DFT results

Crystal & Case & Theory & Remark & Result \\
\hline
the reaction CH3NCH2* + O* → CH3NCH* + OH* on Cu(111) & - & harmonic transition-state theory on rev-vdW-DF2 & this method missed its lab check on barriers; a lower minimum lies just before the saddle & 200 °C forward rate constant per site at unit coverages, log10(k/s⁻¹) 5.9; 300 °C forward rate constant per site at unit coverages, log10(k/s⁻¹) 7.0; 400 °C forward rate constant per site at unit coverages, log10(k/s⁻¹) 7.8 \\
amorphous SiO2 with 4.1×10¹⁴ OH/cm² & reaction O-H* + SiH3(nBu) → O-SiH2(nBu)* + H2 (SiH3(nBu) = butylsilane), 1.45 nm² cell & r2SCAN+rVV10 & this method missed its lab check on barriers; one patch of a glass that a learned potential made; the slab has a lower form & reaction barrier from the adsorbed state 1.48 eV; energy of the transition state with respect to the separated reactants 0.77 eV \\
CCHC(O)CCHC on Mo(110) & - & optB88-vdW//rev-vdW-DF2 & the same calculation in rev-vdW-DF2 missed its lab check & formation energy referenced to gas-phase CH4, H2O and H2 5.28 eV \\
H/Si(110) (1 H on each first-layer Si) & reaction GeH4 → GeH3* + H* (opening one of the surface's Si-Si bonds), 1.25 nm² cell & optB88-vdW//r2SCAN+rVV10 & not checked against measurements & ΔE, separated reactants → adsorbed products 0.70 eV \\
diffusion of the Si vacancy along the Σ5 (210)[001] symmetric tilt grain boundary in fluorite NiSi2 & - & PBEsol & not checked against measurements & barrier height for diffusive migration along [001] 0.93 eV; barrier height for diffusive migration along [1-20] 0.93 eV; migration barrier along the easiest direction, referenced to bulk -0.31 eV; migration barrier in the easiest direction minus the bulk's, plus the segregation energy -0.35 eV \\
gaseous SiF3Br & name: bromotrifluorosilane & r2SCAN-D4//ωB97X-D3(BJ) & not checked against measurements & AEA 0.54 eV; first VDE of the corresponding monoanion 2.79 eV \\
As-doped 2H-WSe2 (P63/mmc, 6.25% of Se sites substituted, 2.0×10²¹ cm⁻³) & bulk layered crystal, periodic array of neutral dopants, at the undoped r2SCAN+rVV10 lattice, no spin-orbit coupling & LAK on r2SCAN+rVV10 geometries & not checked against measurements & doping-induced valence band edge shift (aligned at the host cores) 0.224 eV; valence-band-edge spectral weight after doping 88 %; projection of the VBM state onto As 7.8 %; E_v(minority spin) − E_v(majority spin) 0.055 eV; ΔE_CBM (doped minus undoped, host cores aligned) 0.068 eV; spectral weight retained by the conduction band edge 96 % \\
baddeleyite-type HfO2 & Nb(Hf) center & r2SCAN with HSE06 band edges & this method missed its lab check & highest stable charge state 1 e \\